Simulation summary

| Crystal | Symmetry | System | Theory | Remark | Result | experiment |
|---|---|---|---|---|---|---|
| rhombohedral Sc2O3 | R-3c, No. 167 | point defect Y_Sc, 1 out of 16 | PBEsol | - | lattice constant a 5.350 Å; lattice constant c 14.20 Å; mean distance from the doped site to its 6 nearest neighbours 2.240 Å; change in volume per atom 1.331 % | - |
| orthorhombic PtNi3Al4(100) | Cmmm, No. 65 | 8.7 Å thick | r2SCAN | doubtful: it includes the strain energy of another functional's geometry | surface energy 2.29 J/m2 | - |
| tetragonal ordered LiCuSe0.5Te0.5 | P4mm, No. 99 | neutral point defect Te_Se, supercell size: 24 atoms | r2SCAN | - | mean outward shift of the defect site's first shell of neighbours 0.078 Å; largest shift of a host atom 0.226 Å | - |
| PbF2 | - | (001) surface slab, t ≈ 8 Å, outermost Pb atoms replaced with Sn | HSE06 | - | ionization energy 7.09 eV | - |
| HfWCo2Si2 | Pmc21 | - | PET-OMat-S (machine-learned potential) | - | shear modulus (Hill average) 117.1 GPa; Young's modulus (Hill average) 297.1 GPa | - |
| wurtzite MgO | - | - | HSE06 | - | computed smallest direct gap 5.094 eV | MgO (Fm-3m): band gap = 7.6 eV |
| monoclinic NbWGe2Si2(010) | Cm, No. 8 | 6.6 Å thick | rev-vdW-DF2 | - | work function 4.67 eV | - |
| W4S3O5 | - | two-dimensional crystal | LDA | doubtful | electron affinity 4.09 eV | - |